{"compound": "rhombohedral ordered In₀.₂Ga₀.₈P₀.₂As₀.₈", "space_group": "R3m", "method": "HSE06", "calculated E_gap [eV]": 0.94}
{"compound": "rhombohedral Ga₆InP₇", "space_group": "R3", "method": "r²SCAN", "calculated E_gap [eV]": 1.93}
{"compound": "tetragonal SnLi₂MgS₄", "space_group": "P4̄2m", "method": "evGW@r2SCAN", "calculated E_gap [eV]": 4.28}
{"compound": "tetragonal Al₂RuIr₂MnZr₂", "space_group": "P4̄m2", "method": "HSE06", "calculated E_gap [eV]": 0.00}
{"compound": "tetragonal Co₂RuMo", "space_group": "I4/mmm", "method": "WC", "calculated E_gap [eV]": 0.00}
{"compound": "monoclinic TaNaI₆", "space_group": "C2/m", "system": "biaxial ε∥ = -2%, (010) plane", "method": "HSE06+D3", "calculated E_gap [eV]": 1.70}
{"compound": "monoclinic ordered Hf₀.₄Zr₀.₆Se₀.₈Te₁.₂", "space_group": "Cm", "method": "r2SCAN+D3(BJ)", "calculated E_gap [eV]": 0.00}
{"compound": "orthorhombic AlNi₂Pt₃", "space_group": "Cmmm", "method": "vdW-DF-cx", "calculated E_gap [eV]": 0.00}
{"compound": "orthorhombic CuPtF₄", "space_group": "Immm", "system": "+3% strain along the [100] axis, no transverse cell relaxation", "method": "HSE06", "calculated E_gap [eV]": 0.00}
{"compound": "BaSrFe2O6", "space_group": "P4/mmm", "system": "+6.75% shear strain between [001] and [100]", "method": "OFR2", "calculated E_gap [eV]": 0.00}
{"compound": "Ru2Ir3Ag3", "space_group": "Pmm2", "system": "on the lattice of Ru2Co3Ag3", "method": "r²SCAN", "calculated E_gap [eV]": 0.00}
{"compound": "orthorhombic TiLaO₃", "space_group": "Imma", "system": "keeping the LaGaO₃ lattice", "experiment": "unstrained TiLaO3 (orthorhombic perovskite, Pbnm, Pnma): band gap = 0.2 eV", "method": "HSE06", "calculated E_gap [eV]": 0.00}
{"compound": "tetragonal BiZn₄Se₂Cl", "space_group": "I4/mmm", "method": "PBEsol", "calculated E_gap [eV]": 0.00}
{"compound": "Y2SnTe4", "space_group": "Cm", "method": "revM06", "calculated E_gap [eV]": 2.45}
{"compound": "monoclinic C₅H₅NO₃S", "space_group": "P2₁/c", "system": "external pressure of 1.5 GPa", "method": "LAK", "calculated E_gap [eV]": 3.24}
{"compound": "monoclinic Sn₂H₂Cl₄", "space_group": "P2₁/c", "method": "r2SCAN+rVV10", "calculated E_gap [eV]": 3.67}